DFT results

| compound | symmetry | system | functional | remark | result |
|---|---|---|---|---|---|
| beta-CaSiO<sub>3</sub> | P-1, #2 | F replacing O | the study of a defect in HSE06 (with r²SCAN's lattice and size correction) | - | defect's acceptor level by HSE06, above the valence-band top 5.02 eV; defect's deepest level by HSE06, from the nearer band edge 1.66 eV; dopant donor level below the conduction-band bottom, by HSE06 1.66 eV |
| Ag<sub>2</sub>ZnGeTe<sub>4</sub> | I-4, #82 | Cr replacing Ge | the study of a defect in HSE06 (with r²SCAN+rVV10's lattice and size correction) | - | defect's acceptor level by HSE06, above the valence-band top 0.38 eV; defect's deepest level by HSE06, from the nearer band edge 0.38 eV |
| BiAl(BO₃)₂ | #5 | silicon atom occupying a boron lattice site (SiB) | the study of a defect in HSE06 (with r²SCAN+rVV10's lattice and size correction) | - | defect's acceptor level by HSE06, above the valence-band top 4.26 eV; defect's deepest level by HSE06, from the nearer band edge 1.38 eV; Si's donor level below the conduction-band bottom, by HSE06 1.38 eV |
| CdInPS | R3m | Mn on In's site | the study of a defect in HSE06 (with r²SCAN+rVV10's lattice and size correction) | - | defect's acceptor level by HSE06, above the valence-band top 0.48 eV; defect's deepest level by HSE06, from the nearer band edge 0.48 eV |
| Cd<sub>2</sub>Si(P<sub>2</sub>O<sub>7</sub>)<sub>2</sub> | C2/c, #15 | S replacing P | the study of a defect in HSE06 (with r²SCAN's lattice and size correction) | - | defect's acceptor level by HSE06, above the valence-band top 3.90 eV; defect's deepest level by HSE06, from the nearer band edge 2.35 eV; dopant donor level below the conduction-band bottom, by HSE06 2.35 eV |
| β-SnSe | - | Sn vacancy | a hydrogen-like model (on r²SCAN+rVV10's band mass) | a hydrogen-like estimate | defect's acceptor level by HSE06, above the valence-band top 0.00 eV; defect's deepest level by HSE06, from the nearer band edge 0.00 eV |
| HgCdTeS | R3m, #160 | Na replacing Cd | a hydrogen-like model (on r²SCAN+rVV10's band mass) | a hydrogen-like estimate | defect's acceptor level by HSE06, above the valence-band top 0.05 eV; defect's deepest level by HSE06, from the nearer band edge 0.05 eV |
| P<sub>4</sub>S<sub>6</sub> | P2<sub>1</sub>/c, #14 | Bi replacing P | the study of a defect in HSE06 (with r²SCAN+rVV10's lattice and size correction) | - | defect's acceptor level by HSE06, above the valence-band top 2.53 eV; defect's deepest level by HSE06, from the nearer band edge 0.54 eV |